Computed values

F occupying the oxygen site in amorphous 4:1:1 In-Ga-Zn oxide (O site with Ga–O = 1.82 Å and In–O = 2.11, 2.17 Å before defect formation, EF = E_CBM, chemical potentials from ½F2 and ½O2) was studied in HSE06 (relaxed in HSE06) (remark: a learned potential made the glass; not checked against measurements; one site in one model), where its energy of formation for charge state +1 equals -1.29 eV and its energy of formation for charge state -1 equals 1.61 eV. A Si interstitial in β-silicon nitride (space group No. 176) (charge +2, atom: N with 4 Si at 1.79 to 2.06 Å, 2.1 Å from the defect) was studied in PBEsol ΔSCF on r²SCAN geometries (remark: such values missed their lab check), where its N 1s core-level shift relative to the same site in the perfect crystal equals 1.93 eV and its ΔEB(N 1s) relative to the perfect-crystal N site average equals 2.03 eV. Cl loss from adsorbed SiH2Cl2 to give SiH2Cl* and Cl* on Co/Si-terminated CoSi(100) with 20.5 atoms/nm² of predeposited Co (periodic surface cell of 1.17 square nanometres) was studied in harmonic transition-state theory on rev-vdW-DF2 (remark: this method missed its lab check on clean surfaces' barriers; an adsorbed state may be short-lived; the saddle is mainly another motion than the bond's breaking; further bonds break past the saddle), where its log10(k_rev/s⁻¹) at 300 °C, per site at unit coverages equals -9.3. Within ωB97M-V//ωB97X-D3(BJ), the gas-phase dissociative electron attachment e⁻ + MgCl(NEt2) → Mg(NEt2) + Cl⁻ (remark: not checked against measurements) is found to have a thermochemical onset at 0 K of 1.43 eV. Within RPBE-D3//r²SCAN+rVV10, SiCl4 on fluorinated α-Al2O3(0001), terminal F density 5.1 nm⁻², bridging F density 5.1 nm⁻² (0.73 intact molecules per nm²) (remark: not checked against measurements) is found to have an adsorption energy (negative if bound) of -0.22 eV. The etch step HCl(g) → Cl (on 3 Nb) + H (on 3 Nb) (HCl breaking its H-Cl bond) on bare Nb(110) (1.23 nm² cell) was studied in r²SCAN+rVV10, where its ZPE(product) − ZPE(separated reactants) equals 0.04 eV. the attack of aqueous OH⁻ on the SiGe cluster model GeH(GeH3)(SiH3)-GeH3 with cleavage of the Ge–Ge bond (1 M etchant, +3 explicit H2O, direct reaction, no adduct formed) was studied in B3LYP-D4/C-PCM (remark: this method missed its lab check; ωB97M-V's barriers for Ge and SiGe are far above those from measured etch rates), where its free energy rise between the two structures that determine the ωB97M-V barrier (25 °C) equals 116.0 kJ/mol. The reaction Cl* + H* → HCl(g) (recombinative desorption) at the two atoms of one dimer (Si-Cl and Si-H) on otherwise clean Si(001)-2×1, with one Sb atom in the nearest like top site that isn't bonded to the site (2.36 nm² cell) was studied in r²SCAN+rVV10 (remark: not checked against measurements), where its ΔE to the non-interacting products (reaction energy) equals 2.98 eV, its ΔE_rxn (adsorbed products, before desorption) equals 2.66 eV and its energy cost of desorbing the gaseous product from the surface equals 0.31 eV. an isolated neutral Os–Os atom pair (lowest-lying electronic state obtained) was studied in scalar-relativistic r²SCAN, where its gap from the lowest to the next electron configuration found with the atoms 1.6 Å apart equals 0.33 eV, its gap from the lowest to the next electron configuration found with the atoms 1.8 Å apart equals 0.22 eV and its gap from the lowest to the next electron configuration found with the atoms 2 Å apart equals 0.30 eV. Within LDA on r²SCAN+rVV10 geometries, an isolated slab with 5 metal-atom layers built from bulk P42/nmc ZrO2 in the (101) orientation (planes indexed using lattice constants 3.6, 3.6, 5.2 Å, after adsorption of 3 HCl on each face of the 45 Å² cell) (remark: not checked against measurements; sensitive to the arrangement of H) is found to have an absolute vacuum-level difference between the two surfaces of 0.00 eV. The band of the O-H stretch of hydrogen-bonded OH bonded to Hf and Si (one mode per cell) at the reacting site before the step O-HfCl3* + N2H4 → O-HfCl2(NHNH2)* + HCl (earlier: HfCl4 binds at O-H and loses Cl as HCl) on α-cristobalite SiO2(101) with 4.9 single silanols per nm² (1.6 nm² cell) was studied in PBEsol, where its mean length of the bonds involved in the stretch equals 0.998 Å. Within LC-ωPBE-D3(BJ)/SMD//B3LYP-D4, NH3-induced Si-Br cleavage in Si(SiH3)3-Br (halogen-etched Si cluster model, aqueous) (3 added explicit waters, c(etchant) = 1 mol/L, along the associative path) (remark: this method missed its lab check; the change with temperature is unreliable) is found to have a log10 of the Eyring rate constant per bond (s⁻¹) at 80 °C and 1 M etchant of 5.0.